First-principles data

crystal, system, method, remark, A_iso(¹¹⁵In) [MHz], "axial component of the ¹¹⁵In hyperfine tensor, (A∥ − a_iso)/2 [MHz]"
cubic In2O3, "N-Mo pair (N_{O}–Mo_{In}), charge +1, spin 1/2, on the In site with 6 O at a mean 2.19 Å, about C1 symmetry, nucleus: In with 6 O at 2.12 to 2.27 Å, 3.37 Å from the atom with the most spin", r²SCAN on HSE06 geometries, the isotropic part lacks core polarization, 243, 4.22
zinc-blende InP, "H-B pair (H_{i}–B_{In}), charge 0, spin 1/2, about C3v symmetry, nucleus: In with 4 P at 2.55 to 2.58 Å, 6.67 Å from the atom with the most spin, mean of 3 alike", PBEsol on HSE06 geometries, this charge is never the stable one; the isotropic part lacks core polarization, 76.9, 4.25